InGaZnO4 (R3m) with Pb on 11.1% of the In sites (1.4×10²¹ cm⁻³), crystal with Ga and Zn in separate layers, periodic array of neutral dopants, at the undoped r2SCAN lattice, no spin-orbit coupling | r²SCAN (remark: not checked against measurements; its carriers are neither clearly free nor bound) | magnetic moment per impurity atom 0.93 Bohr magnetons | Pb local moment 0.27 Bohr magnetons | mag. moment on the atoms bonded to Pb 0.56 Bohr magnetons
β-Ga2O3:Re (C2/m) with [Re] = 3.2×10²¹ cm⁻³ (8.33% of the Ga sites), periodic array of neutral dopants, site beside 6 O, at the undoped r2SCAN lattice, no spin-orbit coupling | TASK on r2SCAN geometries (remark: not checked against measurements) | magnetic moment per impurity atom 2.02 Bohr magnetons | Re local moment 1.75 Bohr magnetons | mag. moment on the atoms bonded to Re 0.05 Bohr magnetons
cubic BN (F-43m) doped with Zn on 3.12% of the B sites (2.7×10²¹ cm⁻³), periodic array of neutral dopants, at the undoped r2SCAN lattice, no spin-orbit coupling | LAK on r2SCAN geometries (remark: not checked against measurements; its carriers are neither clearly free nor bound) | magnetic moment per impurity atom 0.96 Bohr magnetons | Zn local moment 0.13 Bohr magnetons | mag. moment on the atoms bonded to Zn 0.38 Bohr magnetons
MgZnO2 (Pmc21) with 6.25% of the Mg sites occupied by Nb (1.3×10²¹ cm⁻³), ordered alloy, periodic array of neutral dopants, at the undoped r2SCAN lattice, no spin-orbit coupling | LAK on r2SCAN geometries (remark: not checked against measurements) | magnetic moment per impurity atom 2.02 Bohr magnetons | Nb local moment 1.51 Bohr magnetons | mag. moment on the atoms bonded to Nb 0.12 Bohr magnetons
R3m InGaZnO4 with Pb substituted for 6.25% of the Ga atoms (7.7×10²⁰ cm⁻³), crystal with Ga and Zn in separate layers, periodic array of neutral dopants, at the undoped r2SCAN lattice, no spin-orbit coupling | LAK on r2SCAN geometries (remark: not checked against measurements) | magnetic moment per impurity atom 0.99 Bohr magnetons | Pb local moment 0.29 Bohr magnetons | mag. moment on the atoms bonded to Pb 0.55 Bohr magnetons
ZnTe (F-43m) with Ga on 1.56% of the Zn sites (2.8×10²⁰ cm⁻³), periodic array of neutral dopants, at the undoped r2SCAN+rVV10 lattice, no spin-orbit coupling | TASK on r2SCAN geometries (remark: not checked against measurements) | magnetic moment per impurity atom 1 Bohr magnetons | Ga local moment 0.32 Bohr magnetons | mag. moment on the atoms bonded to Ga 0.38 Bohr magnetons
cubic BN (F-43m) with C on 1.56% of the B sites (1.3×10²¹ cm⁻³), periodic array of neutral dopants, at the undoped r2SCAN lattice, site symmetry 3m, no spin-orbit coupling | HSE06 on r2SCAN geometries (remark: not checked against measurements) | magnetic moment per impurity atom 1 Bohr magnetons | C local moment 0.43 Bohr magnetons | mag. moment on the atoms bonded to C 0.13 Bohr magnetons
2H-WS2 (P63/mmc) with a substitutional Mn_W density of 7.7×10²⁰ cm⁻³ (4.17% of the W sublattice), bulk layered crystal, periodic array of neutral dopants, at the undoped r2SCAN+rVV10 lattice, site symmetry mm2, no spin-orbit coupling | r2SCAN on r2SCAN+rVV10 geometries (remark: not checked against measurements; another form is close in energy, and other methods may prefer it) | magnetic moment per impurity atom 1 Bohr magnetons | Mn local moment 1.83 Bohr magnetons | mag. moment on the atoms bonded to Mn -0.25 Bohr magnetons